DFT results

Compound, Symmetry, Case, Theory, Remark, ΔE_sub [eV]
In8TeS2Se5, P3m1, "Cl substituting for S (site 1 of 2), 1 in 6", N12, doubtful: it includes the strain energy of another functional's geometry, 0.56